First-principles data

## an extra Ni atom in amorphous In2O3, charge +3, Fermi level at mid-gap, mean over cells' lowest sites
r²SCAN+rVV10 on r²SCAN geometries results
remark: not checked against measurements; a learned potential made the glass
solution energy relative to bulk Ni: -2.12 eV
formation energy with μ_Ni set to the energy of an isolated Ni atom: -6.97 eV

## Nb at the (10-13)[1-210] symmetric tilt grain boundary in hcp Ru, substituting on the most compressed Ru site, one solute atom per 0.67 nm²
r2SCAN results
remark: this method missed its lab check
solute segregation energy, referenced to a substitutional site in bulk Ru (negative values favour segregation): 0.11 eV

## uncovered (110) face of molybdenum, band of the bend of CH bonded to two C and two Mo (mixed with the C-C stretch of CH bonded to two C and two Mo; the 6th highest in wavenumber of 7 such; 4 modes per cell) at the reacting site before the step C5H5* → C5H4* + H* (earlier: Cp is adsorbed alone), cell area 1.1 nm²
r²SCAN+rVV10 results
remark: not checked against measurements
infrared band strength per cell for out-of-plane polarisation: 1.6 km/mol

## Si(111) with one H on every top Si atom and 1.7 per nm² of further H added, recoil ejection of H from the surface, 3.591 eV H recoil perpendicular to and away from the surface, outermost site, 1 H–Si surface bond, cell area 1.15 nm², 0 K, one run
r²SCAN molecular dynamics results
spin moment inside the atomic spheres of the hydrogen at 2.18 fs: 0.00 μB
spin moment inside the atomic spheres of the hydrogen at 5.09 fs: 0.00 μB
spin moment inside the atomic spheres of the hydrogen at 9.58 fs: 0.32 μB
spin moment inside the atomic spheres of the hydrogen at 14.97 fs: 0.36 μB

## interstitial H near the interface of amorphous Al2O3 on ZnO(11-20), 1.9 Å deep in the amorphous Al2O3 measured from interface #1, number of bonds: 1 to O for charge +1 e, 1 to Al for charge -1 e
HSE06 results
remark: one site in one model
net magnetic moment (spin only) in charge state -1: 0.00 μB
minimum bond length at the H atom (H–Al bond), charge state -1: 1.800 angstrom
net atomic charge on the H atom from IAO population analysis, charge state -1: -0.29 e

## hafnium zirconate (HfZrO4) (Pc, no. 7), scandium substitutional on hafnium, polar orthorhombic phase, Hf and Zr in alternate (001) planes, charge +1, spin 1, about C1 symmetry, nucleus: O with 2 Zr at 2.03 to 2.26 Å and 1 Hf at 2.12 Å, 2.57 Å from the atom with the most spin
HSE06 results
remark: a lower, rearranged state exists
isotropic hyperfine interaction with the oxygen-17 nucleus: -7.17 MHz
A_dip(¹⁷O) (A∥ = A_iso + 2A_dip): -8.02 MHz
¹⁷O quadrupolar coupling constant C_Q: 2.08 MHz
EFG asymmetry parameter η: 0.80
N↑ − N↓ in the atom's Voronoi cell: 0.092 electrons
local s-channel spin population (PAW-sphere projection): 0.002 electrons

## amorphous ternary oxide containing gallium and zinc in a mole ratio of 2 to 1, Ga atom (bonded to 4 O; 3.84 Å from the defect) (the lower in shift of 2 such) at an O vacancy with one H 2.5 Å away (charge -1; as H on metal; the missing O was bonded to 2 Ga and 2 Zn; the metals nearest to the vacant site are Zn at 1.6 Å, Ga at 2.1 Å, Ga at 2.2 Å, Zn at 2.4 Å and Ga at 3.6 Å)
r2SCAN results
remark: not checked against measurements; a learned potential made the glass; metals trap two of the electrons; without the cell's charged background, about 0.2 eV higher per unit of positive charge; with the core hole its sign may differ
ΔE_B(Ga 1s, initial state) with respect to the pristine-film Ga average: -0.22 eV
defect-induced initial-state shift in the Ga 1s binding energy of the same atom: -0.05 eV

## InAlP2 (P-4m2) with 6.25% S substitution for P (1.4×10²¹ cm⁻³), periodically doped ordered alloy, neutral impurities, r2SCAN cell parameters from before doping, excluding SOC
LAK on r²SCAN geometries results
remark: the same calculation in HSE06 missed its lab check
optical effective mass along the c axis (undoped host, rigid bands, same electron concentration): 0.409 m_0
m_opt,⊥c (undoped host, RBA, matched electron concentration): 0.542 m_0